Calculated properties

Crystal & Space group & Theory & Result \\
\hline
C₇H₅BrO₂ & C2/c, no. 15 & r2SCAN+rVV10 & mean Bader charge (C) 0.22 e; mean Bader charge (H) 0.20 e; mean Bader charge (O) -1.24 e; mean Bader charge (Br) -0.07 e \\
CsScBr₄ & C2/c, no. 15 & r2SCAN+rVV10 & field gradient Vzz (Cs) -7.63 ×10²¹ V/m²; field gradient's asymmetry (Cs) 0.09; quadrupole coupling size (Cs) 0.633 MHz; highest NQR line (Cs) 0.136 MHz; field gradient Vzz (Sc) 1.18 ×10²¹ V/m²; field gradient's asymmetry (Sc) 0.26 \\
KNa2IrCl6 & R3 & r2SCAN+rVV10 & electron mass (in the ab plane) 8.3 m_e; electron mass (along c) 7.8 m_e \\
HgSnTeO₆ & P3̄1c, no. 163 & HSE06 & theoretical least direct gap 2.11 eV; theoretical band gap with spin-orbit coupling 2.00 eV; theoretical least direct gap with spin-orbit coupling 2.05 eV \\
NiCo₂AsO₆ & R3, no. 146 & r2SCAN+U & hole mass (in the ab plane) 7.2 m_e; hole mass (along c) 13 m_e \\
TiNbMoMn & F4̄3m, no. 216 & r2SCAN & electrons per atom (filled shells, Mn 3d) 5.7; band centre from the Fermi level (filled shells, Mn 3d) -2.37 eV \\
Sc₂AgAu & Fm3̄m, no. 225 & r2SCAN & bulk modulus 104 GPa \\
MgFeAlO₄ & P4₁22, no. 91 & HSE06 & sizes of the largest moments within atomic spheres (Fe) 3.88 μB; sizes of the largest moments within atomic spheres (O) 0.15 μB \\
V₂Ni₃Si & R3̄m, no. 166 & r2SCAN & nearest neighbours (Ni–Si) 2.29 Å; nearest neighbours (V–Ni) 2.70 Å \\
RbCoFeCl6 & C2 & r2SCAN+U+rVV10 & volume 27.4 Å³/atom \\
C₂₂H₂₆CuF₆N₆O₂Si & P1̄, no. 2 & r2SCAN + SOC & orbital moments (spins along [−0.31 −0.59 1], Cu) 0.021 μB; orbital moments (spins along [1 −0.25 −0.03], Cu) 0.022 μB \\
RbC₆O₂Br₄ & P2₁2₁2₁, no. 19 & r2SCAN & bulk over shear modulus 2.21; longitudinal sound speed 2.14 km/s; transverse sound speed 1.14 km/s; mean sound speed 1.27 km/s; Debye temperature 138 K; minimum lattice thermal conductivity 0.33 W/(m K) \\
NbBi₂ & C2/m, no. 12 & r2SCAN+rVV10 & permittivity at 633 nm (ε1) 16; permittivity at 633 nm (ε2) 28 \\
KTlSiF₆ & P312, no. 149 & r2SCAN shifted to the HSE06 gap + SOC & onset of direct absorption at 1 per μm 6.39 eV; theoretical onset above band gap 0.00 eV; onset of direct absorption at 10 per μm 6.72 eV; direct absorption at 589 nm 0.00 per μm; efficiency of an ideal solar cell 0.5 μm thick by direct absorption 0.0 % \\
CdMnCl₆ & R3̄m, no. 166 & r2SCAN+U+rVV10 shifted to the HSE06 gap & refractive index at 589 nm (across c) 2.12; refractive index at 589 nm (along c) 2.07 \\
NaSi₂N₃ & Cmc2₁, no. 36 & r2SCAN & energy above hull 0.0 meV/atom; cohesive energy 5.35 eV/atom; density 3.18 g/cm³ \\
La₂IrZn & Amm2, no. 38 & r2SCAN & volume 25.8 Å³/atom \\
MgCo5Al4 & P4/mmm & r2SCAN & magnetic moment 0.00 μB/atom \\
CuPdGaO₄ & Imma, no. 74 & r2SCAN & electron mass (along a) 0.52 m_e; electron mass (along c) 0.72 m_e; electron mass (along b) 1.1 m_e \\
FePaMoO6 & P-31c & HSE06 & theoretical band gap 0.80 eV \\
Sr2Zn3 & Cmcm & r2SCAN & width of hyperbolic range 0.00 eV; mean interband ε2 from 800 to 2500 nm 30 \\
Y₃TeSe₂ & P3̄m1, no. 164 & r2SCAN+rVV10 & states at Fermi level with spin-orbit coupling 0.51 per eV per atom \\
CsInP₂S₇ & C2, no. 5 & HSE06 & theoretical band gap 3.14 eV \\
ZrTa₂Ga₂ & P4/mbm, no. 127 & r2SCAN & field gradient Vzz (Zr) 0.61 ×10²¹ V/m²; field gradient's asymmetry (Zr) 0.00; quadrupole coupling size (Zr) 2.58 MHz; highest NQR line (Zr) 0.774 MHz; field gradient Vzz (Ta) -8.68 ×10²¹ V/m²; field gradient's asymmetry (Ta) 0.04 \\